DFT results

## chalcopyrite AgAlS2
HSE06 results
calculated E_gap: 3.14 eV
observed: band gap = 3.13 eV (chalcopyrite)

## Li3NbO4 in Pmmn
HSE06 results
calculated E_gap: 5.03 eV

## RaZn2As2 in I4/mmm, #139
HSE06 results
calculated E_gap: 0.43 eV

## ordered Hg0.75Cd0.25 in P63/mmc, #194
r²SCAN+rVV10 results
calculated E_gap: 0.00 eV

## LaBi2TaO7 in Imma, #74
r2SCAN results
calculated E_gap: 2.17 eV

## Y3ZrTe4 in Pm-3m, #221
r2SCAN results
calculated E_gap: 0.00 eV

## La5Sn3C in P63/mcm, #193
r²SCAN+rVV10 results
calculated E_gap: 0.00 eV

## CaHgCl4 in P21/c, #14
r²SCAN+rVV10 results
calculated E_gap: 2.54 eV